The reaction Al(CH3)3(g) → Al(CH3)2* + CH3* (dissociative adsorption; Al(CH3)2 goes to the Si rest atom and CH3 to the Si adatom) at an adatom and the nearest rest atom (bare Si and bare Si) on clean Si(111)-2×2 adatom surface (1.54 nm² simulation cell) was studied in r2SCAN+rVV10, where its R(Al-Si) in the transition-state geometry, new bond equals 2.59 Å, its R(C-Si) in the transition-state geometry, new bond equals 2.48 Å, its transition-state interatomic distance of the Al–C bond broken in the reaction equals 2.14 Å and its lower-bound estimate of the transition structure's imaginary frequency equals 325 cm-1.